Calculated properties

PBE gives rhombohedral B2BiGaO6 (space group #148) a density of 6.00 g/cm³, an energy above competing phases of 15 meV/atom and a cohesive energy of 5.62 eV/atom.

r²SCAN+rVV10 predicts that monoclinic B3ClO4 (space group #4) has a density of 1.93 g/cm³, an energy above competing phases of 37 meV/atom and a cohesive energy of 6.26 eV/atom.

r2SCAN predicts that LiLu2NbO6 (space group Pmn21) has a density of 7.10 g/cm³.

r2SCAN predicts that GdNiIrSi2 (space group I-4m2) has a density of 9.72 g/cm³, an energy above competing phases of 35 meV/atom, a cohesive energy of 5.99 eV/atom and a states at Fermi level of 0.39 per eV per atom.